Computed values

formula & symmetry & method & result \\
\hline
Ba2 Nb1 O6 Ti1 & P4/mmm & DFT (PBE) & electronic DOS in a window of about ±0.2 eV centered on the Fermi energy 0.214 states/eV per atom \\
ZrMoN2 & R-3m & SCAN & electronic DOS in a window of about ±0.2 eV centered on the Fermi energy 0.492 states/eV per atom; Fermi-surface average of v$_F$ 5.020 10⁵ m/s \\